First-principles data

According to DFT-r2SCAN, Pt9Ag5Au in Cm (remark: doubtful: it includes the strain energy of another functional's geometry) has an energy of formation of -0.03 eV per atom.
According to r2SCAN+D4, a neutral silicon-site vacancy in CaSiN2 (calcium silicon nitride) in I-42d (64-atom cell) has a net spin moment of the cell of 4 μB and a largest spin moment on one atom of 0.586 μB.
At the DFT-HSE06 level, the (100) MnGaGe surface in I4/mmm (7.8 Å film) (remark: doubtful: it includes the strain energy of another functional's geometry) shows a surface energy of 0.81 J/m².
At the DFT-HSE06 level, a neutral Cl vacancy (site 1 of 3) in a sheet of AgCoCl3 (20-atom cell) (remark: not the ground state; doubtful: the run may have ended in a false, metastable or unconverged electronic or spin state) shows an ionization potential of 6.82 eV.